DFT results

| compound | symmetry | method | density of states within about 0.2 eV of the Fermi level [states/eV per atom] |
|---|---|---|---|
| W5MoTa2 | P-4m2 | revTPSS | 0.387 |